First-principles data

[RPBE+D3+U] Cl₂Zn [R3̄m, No. 166], atomically thin sheet, 1 layer thick: cleavage energy E_cl = 0.18 J m-2
[PBE+D3(BJ)] S₃SeVW [P3m1, No. 156], Bi at the vanadium position, sublattice concentration 1/4: substitutional energy = 4.84 eV
[PBEsol] (112̄0)-oriented ordered In₀.₅Ga₀.₅Te surface [R3̄m, No. 166], film thickness 4.2 Å: VBM depth below vacuum = 5.19 eV
[PBEsol] (112̄0)-oriented ordered Cd₀.₅Hg₀.₅Te surface [P3m1, No. 156], film thickness 4.6 Å: VBM depth below vacuum = 5.37 eV
[PET-OMAD-S (machine-learned potential)] WC-type NNb, neutral native N interstitial, 36-atom supercell, Nb-rich conditions: formation enthalpy = 6.28 eV
[PBEsol] (0001)-oriented β-N₄Sn₃ surface [P6₃/m, No. 176], film thickness 8.6 Å (remark: doubtful: the gap is so narrow that the bands may be crossed or inverted): theoretical lowest direct band-gap energy E_dir = 0.040 eV; vs expt.: bulk N4Sn3 (γ, spinel, Fd-3m): band gap = 1.6 eV (direct, approximate)
[HSE06] ordered Si₀.₅Ge₀.₅ [Cm, No. 8], neutral antisite Si on the Ge sublattice (site 4 of 6), 36 atoms/cell: theoretical widest gap in the density of states around E_F = 1.109 eV, theoretical occupied-unoccupied gap = 1.109 eV; vs expt.: Si0.5Ge0.5 (alloy, amorphous): optical gap = 1.45 eV (film, hydrogenated a-Si,Ge:H, about 50 at.% Ge, glow discharge, Tauc plot)
[PBEsol] CsLuS2 [P63/mmc], (11-20) surface, 7.9 Å film: VBM depth below vacuum = 4.23 eV
[PBE] barringerite (Fe₂P), Se at the P position (site 2 of 2), sublattice concentration 1/9: mean density of states in a window of roughly ±0.4 eV centred on E_F = 0.875 states/eV per atom, spin polarization around the Fermi energy = -50.02 %, net magnetic moment of the simulation cell (spin only) = 25.45 μB, maximum spin magnetic moment on a single atom = 2.180 μB
[PBEsol] CaHfRb₂Se₄ [C2/m, No. 12]: orientationally averaged effective hole mass (harmonic average) = 0.408 m0, Voigt–Reuss–Hill shear modulus = 23.93 GPa, VRH Young's modulus = 59.61 GPa
[PBEsol] AsCl₂K₄Na₄P [Pm, No. 6]: lattice parameter a = 8.059 Å, b-axis lattice constant = 4.887 Å, lattice constant c = 8.779 Å
[PBE] (112̄0)-oriented AlCuNi surface [P3m1, No. 156], film thickness 5.3 Å: workfunction = 4.31 eV